Within DFT (PBE), orthorhombic TiZr2TaSi4 (Pmm2) (+2.4% uniaxial strain along [010]) is found to have a largest Si–ligand distance in the first coordination shell of 3.109 Å and a strain averaged over the two transverse directions of -1.026 %. monoclinic Ge2BiSbTe5 (Cm) (-0.75% biaxial strain in the (001) plane) was studied in DFT (r2SCAN), where its strain energy per atom equals 1.083 meV/atom and its mean in-plane normal stress in the tension-positive convention equals -0.669 GPa. In3P2As (P3m1) was studied in PBE+D3, where its ΔHf equals -0.2 eV per atom. hexagonal FeNbS4 (P-6m2) was studied in PBE+D3(BJ), where its N(E) within ~0.2 eV of EF equals 0.669 states/eV per atom, its spin polarisation near the Fermi level equals -15.54 % and its maximum local spin moment equals 1.505 μB. B19 WIr (Pmma) was studied in WC (remark: doubtful: the k-mesh, or the interpolation on it, may be too coarse), where its N(E) within ~0.2 eV of EF equals 0.611 states/eV per atom and its average vF equals 5.521 10⁵ m/s. Within rigid-ion Morse (force field), low cristobalite (SiO2) is found to have a relative energy E_rel (reference: C2221 structure) of -5.05 meV/atom. Within HSE03, a nanosheet of WMoSe4 is found to have a CBM depth below vacuum of 3.6 eV. Within DFT (r2SCAN), rhombohedral ZnSiN2 (R-3m) (remark: doubtful: it includes the strain energy of another functional's geometry) is found to have a ΔHf of -0.4 eV per atom.